DFT results

## BaSrAs2 (space group Cm)
r2SCAN+rVV10 results
onset of interband transitions: 0.66 eV
solar absorptivity of the opaque material: 68 %
visible light transmission (VLT) through a 10 nm film: 50 %
energy width ΔE of the hyperbolic window: 0.00 eV
mean ε2 over 800–2500 nm (interband only, no Drude term): 2.8

## Sn₂Pd₄Sr (space group #136)
DFT (r2SCAN) results
EFG Vzz (Sr): -1.49 ×10²¹ V/m²
EFG asymmetry parameter η at the Sr site: 0.59
unsigned quadrupole coupling constant (QCC) of Sr: 11.0 MHz
highest ν_NQR(Sr): 1.78 MHz
EFG Vzz (Pd): -3.17 ×10²¹ V/m²
EFG asymmetry parameter η at the Pd site: 0.13

## Ti₃CrSe₆ (space group #148)
DFT (r2SCAN) results
EFG Vzz (Cr): -1.08 ×10²¹ V/m²
EFG asymmetry parameter η at the Cr site: 0.00
unsigned quadrupole coupling constant (QCC) of Cr: 3.93 MHz
highest ν_NQR(Cr): 1.97 MHz
EFG Vzz (Se): 5.77 ×10²¹ V/m²
EFG asymmetry parameter η at the Se site: 0.43

## NiKPO₄ (space group #148)
r2SCAN+U results
calculated VBM–CBM gap: 4.31 eV